Calculated properties

We ran DD-r2SCANH with spin-orbit coupling on Na2Bi4O7 in C2/c, no. 15 and found that its DD-r2SCANH minimum direct gap minus fundamental gap is 0.13 eV.
When LiMg2GaSe4 in I-42m, no. 121 is calculated with DD-r2SCANH with spin-orbit coupling, the DD-r2SCANH minimum direct gap minus fundamental gap is 0.00 eV.
We ran DD-r2SCANH with spin-orbit coupling on MgCd2Se3 in Cmc21, no. 36 and found that its DD-r2SCANH minimum direct gap minus fundamental gap is 0.00 eV.
When AgCuCdSiSe4 in I-4, no. 82 is calculated with DD-r2SCANH with spin-orbit coupling, the DD-r2SCANH minimum direct gap minus fundamental gap is 0.00 eV.
When As4O5Cl2 in P21/c is calculated with DD-r2SCANH with spin-orbit coupling, the DD-r2SCANH minimum direct gap minus fundamental gap is 0.00 eV.
We ran DD-r2SCANH with spin-orbit coupling on spinel Sn3N4 in Fd-3m, no. 227 and found that its DD-r2SCANH minimum direct gap minus fundamental gap is 0.00 eV.
When Ga2Se5 in C2/m, no. 12 is calculated with DD-r2SCANH with spin-orbit coupling, the DD-r2SCANH minimum direct gap minus fundamental gap is 0.34 eV.
When Ca2AlTaO6 in P21/c, no. 14 is calculated with DD-r2SCANH with spin-orbit coupling, the DD-r2SCANH minimum direct gap minus fundamental gap is 0.09 eV.